{"compound": "orthorhombic BaLaPd2", "space_group": "Pmn2_1", "method": "r2SCAN", "volume per atom [Å^3/atom]": 28.1}
{"compound": "Rh2ZnIn", "space_group": "Fm-3m", "method": "r2SCAN+rVV10", "volume per atom [Å^3/atom]": 14.7}